Calculations on the decomposition of *HCOOH to *HCO and *OH on CO-modified Mo(110) (CO coverage 7.1 nm⁻²) (slab cell with a surface area of 1.12 nm²) with rev-vdW-DF2 yield a d_TS(C-O), breaking bond of 1.91 Å, a TS imaginary mode frequency with a frozen slab (absolute value) of 281 1/cm, a net Bader charge of the adsorbate at the transition state of -0.92 e and a ZPE correction to E_a,fwd of -0.07 eV.